1. monoclinic CVMo [No. 10]: RPA@r2SCAN ΔE$_{mix}$ vs. P$\bar{3}$m1 CV$_{2}$ and P$\bar{3}$m1 CMo$_{2}$ -25.59 meV/atom
2. C2V3Mo [P-3m1]: RPA@r2SCAN ΔE$_{mix}$ vs. P$\bar{3}$m1 CV$_{2}$ and P$\bar{3}$m1 CMo$_{2}$ -17.30 meV/atom